Calculated properties

r2SCAN meta-GGA gives Zn3PtSr2 [Fmmm, No. 69] a cell volume per atom of 24 Å³/atom.